crystal  system  method  remark  result
CF3CHO* dissociation to CF3CO* + H* at the (100) surface of iridium  -  optB88-vdW//rev-vdW-DF2  not checked against measurements  reaction energy (each species adsorbed separately) -0.85 eV
(10-10)-oriented AlN surface, otherwise free of adsorbates  reaction GaCl2* + H* → GaCl* + HCl(g) (elimination from an adsorbed fragment; the group's Cl leaves with the other site's H) at two bonded surface atoms (Al-H and N-GaCl2), computational cell spanning 1.23 nm^2  r2SCAN+rVV10  not checked against measurements; the surface rearranged as it relaxed  reaction energy (to the separated products) 1.22 eV
organosilicate glass (SiCOH) with 25% of the bridging O atoms replaced by CH2 (Si32C16O48H32 supercell)  reaction Si-O + H2S → Si-SH + H-O of one molecule with one Si-O bond, one site picked for a low-lying product, d(Si–O) = 1.62 Å, ∠Si–O–Si = 131°, attacked Si bound to 4 O, leaving O to 2 Si  rev-vdW-DF2 on r2SCAN+rVV10 geometries  the same calculation in r2SCAN+rVV10 missed its lab check on reaction energies; the glass is a bond-switching model  reaction energy (from the free gas and the empty glass, negative if favourable) 0.28 eV
isomerization of cyclic CCCHCHCH(ads) to CHCHCHCC(ads) over Hf/N-terminated HfN (100)  -  RPBE//rev-vdW-DF2  not checked against measurements  reaction energy (each species adsorbed separately) 0.43 eV
otherwise bare Ge(001)-(2×1)  reaction SnH3* → SnH2* + H* (decomposition of an adsorbed fragment; the group's H moves to a surface Ge atom that is bonded to its site, and its Sn atom bonds to a surface Ge atom that is bonded to its site) at neighbouring atoms of two dimers in one row (Ge-SnH3 and Ge-H), 2.56 nm² simulation cell  RPBE//r2SCAN+rVV10  not checked against measurements; a state with two lone dangling bonds may have a lower, spin-polarized form  reaction energy 0.15 eV
GeS2 (amorphous)  reaction S-S + HBr → S-Br + H-S of one molecule with one S-S bond, representative site, S–S bond 2.06 Å, attacked S bound to 1 S and 1 Ge, leaving S bound to 1 S and 1 Ge at 94° to the bond  r2SCAN+rVV10  this method missed its lab check on reaction energies; a learned potential made the glass  reaction energy (from the free gas and the empty glass, negative if favourable) 0.11 eV
a-GaF3  ligand transfer F* + TiCl4 → Cl* + TiFCl3, which hands Cl to a top Ga atom (originally bonded to 5 F), in-plane supercell area: 1.39 nm2  HSE06-D3(BJ)//r2SCAN+rVV10  not checked against measurements; one site of one small amorphous model  reaction energy (from the separated reactants to the separated products) -0.60 eV; reaction energy (from the separated reactants to the adsorbed products, before desorption) -1.20 eV; desorption energy of the gaseous product 0.61 eV
bond-breaking step Mo(CO)4* → Mo(CO)3* + CO* on the Mo/Si-terminated (110) slab of tetragonal MoSi2  -  r2SCAN+rVV10//rev-vdW-DF2  this method puts whole depositions too far uphill; a ligand is bound by another atom than usual  reaction energy (each species adsorbed separately) 0.01 eV
Ta(110) surface, no adsorbates or surface termination groups  reaction SiHMe3 → SiMe3* + H* (dissociative adsorption), 1.23 nm² simulation cell  r2SCAN+rVV10  not checked against measurements  reaction energy (from the separated reactants to the product) -2.35 eV; reaction energy (from the separated reactants to the product, at the best site found) -2.54 eV
CHOH* dissociation into CH* + OH* on the silicon-terminated (210) surface of HfSi (b < c < a setting)  -  optB88-vdW//rev-vdW-DF2  not checked against measurements  reaction energy (each species adsorbed separately) -1.45 eV
Si0.5Ge0.5(100)-(2×1) with one F per dimer atom  etch step F(g) → F (on the site's own Si), with the surface's Si-Si parted (the first reaction of F• near the Si-Ge dimer bond of (*GeF)(*Si)2SiF), one Si whose initial neighbour distances are F 1.59, Si 2.35, Si 2.36, Ge 2.47 Å, in a 1.22 nm² cell  RPBE//r2SCAN+rVV10  not checked against measurements; its electronic state is in doubt; one random arrangement of the alloy  reaction energy (from the separated reactants to the product) -3.23 eV
reaction Zr(MeCp)2* → Zr(cyclo[C(CH2)CHCHCHCH])(MeCp)* + H* on Si-terminated ZrSi2(021) (axes c < a < b)  -  r2SCAN+rVV10//rev-vdW-DF2  this method puts whole depositions too far uphill  reaction energy (each species adsorbed separately) -0.48 eV